HSE06 gives Ca₂SiB₂O₇ (P-42₁m, #113) an optical dielectric constant of 2.91, a refractive index of 1.70, a double refraction of 0.007, a reflectance in the transparent region below the gap of 0.068 and an electronic part of the polarisability (αel) of 11.2 Å³ per formula unit.
r²SCAN gives CdGaPS (R3m, #160) an optical dielectric constant of 7.48, an ionic contribution to the dielectric constant of 3.02, a refractive index of 2.73, a double refraction of 0.023, a reflectance in the transparent region below the gap of 0.216 and an electronic part of the polarisability (αel) of 14.7 Å³ per formula unit.
HSE06 predicts that InAsO₃ (R3m, #160) has an optical dielectric constant of 3.38, a refractive index of 1.84, a double refraction of 0.048, a reflectance in the transparent region below the gap of 0.087 and an electronic part of the polarisability (αel) of 8.23 Å³ per formula unit.
r²SCAN predicts that K₂ZnSi₂O₆ (C222₁, #20) has an optical dielectric constant of 2.55, an ionic contribution to the dielectric constant of 4.92, a refractive index of 1.60, a double refraction of 0.017, a reflectance in the transparent region below the gap of 0.053 and an electronic part of the polarisability (αel) of 12.8 Å³ per formula unit.
HSE06 gives titanium(IV) oxide(B) an optical dielectric constant of 4.98, a refractive index of 2.23, a double refraction of 0.070, a reflectance in the transparent region below the gap of 0.145 and an electronic part of the polarisability (αel) of 4.86 Å³ per formula unit. When TiO2 (anatase, I41/amd) is measured, the refractive index is 2.6 (at 589 nm, single listed index). When TiO2 (rutile, P42/mnm) is measured, the electronic permittivity is 7.37 (weighted mean over directions) and the size of the birefringence is 0.287 (visible).
r²SCAN predicts that silver thioaluminate (Pna2₁, #33) has an optical dielectric constant of 5.22, an ionic contribution to the dielectric constant of 2.38, a refractive index of 2.29, a double refraction of 0.054, a reflectance in the transparent region below the gap of 0.153 and an electronic part of the polarisability (αel) of 11.9 Å³ per formula unit. As measured, AgAlS2 (chalcopyrite, I-42d) has a refractive index of 2.3.
r²SCAN and r²SCAN+rVV10 gives rutile-type CaBr2 (P42/mnm) (remark: has imaginary modes) an optical dielectric constant of 3.01, a refractive index of 1.73, a double refraction of 0.025, a reflectance in the transparent region below the gap of 0.072, an electronic part of the polarisability (αel) of 9.48 Å³ per formula unit and an ωLO,max of 263 cm⁻¹.
HSE06 predicts that GaCr₅S₈ (Cm, #8) has an optical dielectric constant of 8.86, a refractive index of 2.98, a double refraction of 0.280, a reflectance in the transparent region below the gap of 0.247 and an electronic part of the polarisability (αel) of 44.3 Å³ per formula unit.
HSE06 predicts that stillwellite-type LBGO (P3₁, #144) has an optical dielectric constant of 3.29, a refractive index of 1.81, a double refraction of 0.035, a reflectance in the transparent region below the gap of 0.084 and an electronic part of the polarisability (αel) of 10.1 Å³ per formula unit. In experiments on LaGeBO5 (phase not stated), the refractive index is 1.8166 (single crystal, at 632.8 nm, in the basal plane, 296 K, undoped).
r²SCAN and r²SCAN+rVV10 gives Ag₂SnTeS₂ (Imm2, #44) an optical dielectric constant of 9.24, an ionic contribution to the dielectric constant of 3.07, a refractive index of 3.04, a double refraction of 0.284, a reflectance in the transparent region below the gap of 0.255 and an electronic part of the polarisability (αel) of 28.1 Å³ per formula unit.
HSE06 gives CaLa4Si3O13 (P63) an optical dielectric constant of 3.37, a refractive index of 1.84, a double refraction of 0.021, a reflectance in the transparent region below the gap of 0.087 and an electronic part of the polarisability (αel) of 30.4 Å³ per formula unit. Experimentally, CaLa4Si3O13 (P63/m) has a refractive index of 1.823 (single crystal, along c, Nd-doped laser crystal).
HSE06 gives lithium hydrogen selenite (P2₁2₁2₁, #19) an optical dielectric constant of 2.58, a refractive index of 1.61, a double refraction of 0.082, a reflectance in the transparent region below the gap of 0.054 and an electronic part of the polarisability (αel) of 6.09 Å³ per formula unit.
r²SCAN and r²SCAN+rVV10 predicts that wurtzite aluminium antimonide has an optical dielectric constant of 10.0, an ionic contribution to the dielectric constant of 1.28, a refractive index of 3.16, a double refraction of 0.069, a reflectance in the transparent region below the gap of 0.270 and an electronic part of the polarisability (αel) of 10.4 Å³ per formula unit. In the lab, AlSb (F-43m) shows a refractive index of 3.445 (at 1100 nm, 300 K, transmission and reflectance). In the lab, AlSb (cubic, F-43m) shows an electronic permittivity of 10.24.
r²SCAN+U and HSE06 gives InVF₄ (C2/c, #15) an optical dielectric constant of 3.44, a refractive index of 1.85, a double refraction of 0.152, a reflectance in the transparent region below the gap of 0.090, an electronic part of the polarisability (αel) of 9.49 Å³ per formula unit and an ωLO,max of 631 cm⁻¹.
r²SCAN predicts that Y3BiO6 (Cmc21) (remark: has imaginary modes) has an optical dielectric constant of 4.76, a refractive index of 2.18, a double refraction of 0.130, a reflectance in the transparent region below the gap of 0.138, an electronic part of the polarisability (αel) of 19.2 Å³ per formula unit and an ωLO,max of 609 cm⁻¹.
HSE06 predicts that NaGdGeO4 (Pnma) has an optical dielectric constant of 3.00, a refractive index of 1.73, a double refraction of 0.045, a reflectance in the transparent region below the gap of 0.072 and an electronic part of the polarisability (αel) of 9.52 Å³ per formula unit.
r²SCAN gives scheelite-type calcium molybdenum oxide (I4₁/a, #88) an optical dielectric constant of 3.75, an ionic contribution to the dielectric constant of 7.12, a refractive index of 1.94, a double refraction of 0.003, a reflectance in the transparent region below the gap of 0.102 and an electronic part of the polarisability (αel) of 8.87 Å³ per formula unit. Measurements on it find a refractive index of 2 (powellite) and a size of the birefringence of 0.011 (powellite, at 589 nm).
r²SCAN+U and HSE06 gives MnSc₂O₄ (Fd-3m, #227) an optical dielectric constant of 3.83, an ionic contribution to the dielectric constant of 10.9, a refractive index of 1.96, a double refraction of 0.000, a reflectance in the transparent region below the gap of 0.105 and an electronic part of the polarisability (αel) of 10.0 Å³ per formula unit.
HSE06 gives C6H8MnO4S2 (P21212) an optical dielectric constant of 2.92, a refractive index of 1.71, a double refraction of 0.107, a reflectance in the transparent region below the gap of 0.068 and an electronic part of the polarisability (αel) of 19.4 Å³ per formula unit.
r²SCAN+U and HSE06 predicts that columbite-type manganese(II) tantalate has an optical dielectric constant of 4.39, an ionic contribution to the dielectric constant of 14.3, a refractive index of 2.09, a double refraction of 0.071, a reflectance in the transparent region below the gap of 0.125 and an electronic part of the polarisability (αel) of 13.5 Å³ per formula unit. As measured, it has a size of the birefringence of 0.15 (manganotantalite, single crystal, at 589 nm).
r²SCAN and r²SCAN+rVV10 predicts that skippenite (Bi₂TeSe₂) (R-3m, #166) has an optical dielectric constant of 18.8, an ionic contribution to the dielectric constant of 54.5, a refractive index of 4.34, a double refraction of 1.028, a reflectance in the transparent region below the gap of 0.391 and an electronic part of the polarisability (αel) of 31.6 Å³ per formula unit.
HSE06 gives CeScS₃ (Pnma, #62) an optical dielectric constant of 6.78, a refractive index of 2.60, a double refraction of 0.074, a reflectance in the transparent region below the gap of 0.198 and an electronic part of the polarisability (αel) of 17.7 Å³ per formula unit.
HSE06 predicts that iron titanium trioxide (P1, #1) has an optical dielectric constant of 5.27, a refractive index of 2.30, a double refraction of 0.171, a reflectance in the transparent region below the gap of 0.155 and an electronic part of the polarisability (αel) of 7.45 Å³ per formula unit. As measured, FeTiO3 (ilmenite, R-3) has a refractive index of 2.7 (at 589 nm, in the basal plane).
HSE06 predicts that spinel Li₂NiGe₃O₈ has an optical dielectric constant of 3.33, a refractive index of 1.82, a double refraction of 0.000, a reflectance in the transparent region below the gap of 0.085 and an electronic part of the polarisability (αel) of 14.3 Å³ per formula unit.